formula & symmetry & system & method & remark & result & experiment \\
\hline
CuMgVO4(010) slab & Cmcm & top layer 2 O, then Cu & r2SCAN & - & average surface stress (f_xx + f_yy)/2 (positive in tension) 1.5 N/m & - \\
AlN & - & Zn migration by the vacancy mechanism, wurtzite, on Al's site, paired with a vacancy of Al, charge -4 & RPA+ on HSE06's orbitals & The guest and the vacancy have formal charges of one sign, so they may repel, and be kept together only by the definition; this method missed its lab check & diffusion barrier in the (0 0 1) plane 2.36 eV & - \\
Bi12TiO20 & I23 & aluminum dopant on a titanium site & r2SCAN with HSE06 band edges & - & (0/−1) level relative to the valence band maximum 0.51 eV; (0/−1) level's depth below the conduction band minimum 3.02 eV & - \\
CaSiN2 & Pbca & O on N's site, site 8c at 0.2 0.57 0.41, in the growth that favours it most & r2SCAN with HSE06 band edges & further charges may be stable & formation energy E_f of the defect with charge +1 for a Fermi level at the top of the valence band -1.80 eV; formation energy E_f of the defect with charge -1 for a Fermi level at the top of the valence band 5.98 eV & - \\
CaLa2Ag3(001) slab & P4/mmm & top layer a half layer of Ca, then Ag & r2SCAN & - & Δz of surface Ca (positive away from the slab center) -0.35 Å & - \\
SrTa4O11(10-10) slab & P6322 & top layer 2 O, then 2 O and 2 Ta, from the bulk band edges & r2SCAN & - & ionization potential 7.10 eV & - \\
Ga2GeTe & I-42d & self-trapped electron polaron & r2SCAN+rVV10 & no self-trapped carrier was found & energy gain of the trapped state over the delocalized state 0.00 eV & - \\
Zn4(P2S6)3(111) slab & C2/m & top layer a half layer of S, then S (out of ZnS), Zn (out of ZnS), PS, a half layer of S and S, from the bulk band edges & HSE06 & - & ionization potential 6.50 eV & - \\
WC-type NbN & P-6m2 & - & r2SCAN & - & calculated VBM–CBM gap 0.00 eV & NbN (δ, cubic, Fm-3m): band gap 0 eV (a metal, no gap) \\
Ca2ZrO4 & Pbam & F on O's site, site 4h at 0.14 0.81 0.5 & r2SCAN with HSE06 band edges & further charges may be stable & (+1/0) level relative to the valence band maximum 4.83 eV; (+1/0) level's depth below the conduction band minimum 0.63 eV & - \\
FeCo3Ga2(001) slab & P4/mmm & top layer a half layer of Ga, then Co and Ga & r2SCAN & - & E_vac − E_F 4.44 eV & - \\
Ca4Ta2O9(10-2) slab & P21/c & top layer 2 O, then O, from the bulk band edges & r2SCAN & - & ionization potential 6.64 eV & - \\
BaMn(CO3)2(01-12) slab & R-3 & top layer O, then C, O, O and BaMn & r2SCAN+U & - & average surface stress (f_xx + f_yy)/2 (positive in tension) 0.6 N/m & - \\
BaAg2Te2 & Pnma & neutral tellurium vacancy, 4c position, (x, y, z) = (0.31, 0.25, 0.52), tellurium-rich environment & r2SCAN+rVV10 & - & formation energy of the unrelaxed defect 3.50 eV; change in total magnetic moment 0.0 μ_B & - \\
AgZn2GaO4 & I-42m & lithium dopant on a zinc site, at the chemical potentials of the host's decomposition phases & r2SCAN with HSE06 band edges & - & formation energy E_f of the defect with charge 0 for a Fermi level at the top of the valence band 0.60 eV; formation energy E_f of the defect with charge -1 for a Fermi level at the top of the valence band 1.69 eV & - \\
La4Si2O7Se3 & I41/amd & V on La's site, site 16h at 0 0.01 0.33 & r2SCAN with HSE06 band edges & - & luminescence band width at room temperature for capture of an electron by the defect with charge 0 0.48 eV & - \\
C6H8Cl2CuN2(100) slab & C2/m & top layer H2Cl, then 2 H & r2SCAN+rVV10 & - & local moment on the copper atoms nearest the surface 0.59 μ_B & - \\
chalcopyrite MgSnP2 & - & antimony dopant on a tin site & DD-RSH-CAM & - & (+1/0) level relative to the valence band maximum 1.80 eV; (+1/0) level's depth below the conduction band minimum 0.45 eV; (0/−1) level relative to the valence band maximum 2.16 eV; (0/−1) level's depth below the conduction band minimum 0.08 eV & - \\
MgNi2Sn2(001) slab & Pmmn & top layer a half layer of Ni, then Sn and, on the other side, top layer a half layer of Ni, then MgSn & r2SCAN & - & average surface energy of the two slab faces 1.24 J/m2; mean direction-averaged surface stress (tensile positive) 0.1 N/m & - \\
BaZn5(001) slab & Cmcm & top layer 2 Zn, then BaZn3 & r2SCAN & - & E_vac − E_F 3.71 eV & - \\
C3H9F6N3O2V2(010) slab & P2221 & top layer 2 H, then HC2 (out of H4C2), a half layer of H, a half layer of N, a half layer of H, 2 N, 3 H (out of H4C2), 2 F, C and 2 F & r2SCAN+U+rVV10 & - & local moment on the vanadium atoms nearest the surface 0.73 μ_B & - \\
Ga2SbP & I-42d & Er on Ga's site, in the growth that favours it most & r2SCAN with HSE06 band edges & - & formation energy E_f of the defect with charge +2 for a Fermi level at the top of the valence band 3.02 eV; formation energy E_f of the defect with charge 0 for a Fermi level at the top of the valence band 2.23 eV; formation energy E_f of the defect with charge -1 for a Fermi level at the top of the valence band 3.93 eV; formation energy E_f of the defect with charge -3 for a Fermi level at the top of the valence band 7.83 eV & - \\
monoclinic HfO2 & P21/c & pair made of a tin dopant on a hafnium site and hydrogen at an interstitial site & r2SCAN & - & metastable (+1/0) level relative to the valence band maximum 3.69 eV; metastable (0/−1) level relative to the valence band maximum 2.77 eV; metastable (−1/−2) level relative to the valence band maximum 4.22 eV; metastable (−2/−3) level relative to the valence band maximum 3.65 eV & - \\
rocksalt PbTe & - & neutral lead vacancy, in the lead-rich limit & r2SCAN+rVV10 & - & formation energy of the unrelaxed defect 2.30 eV; change in total magnetic moment 0.0 μ_B & - \\